First-principles data

Calculations on the Pb(111)/ML phosphorene contact with r²SCAN+rVV10 with HSE06 band edges (remark: this method failed a lab check: a barrier's change between two contacts, against spectra) yield an n-type SBH of 0.358 eV and a p-type SBH of 1.16 eV. With r²SCAN with HSE06 band edges, we obtain for a NiSi contact on Ge(111) an n-type SBH of 0.578 eV and a p-type SBH of 0.0745 eV.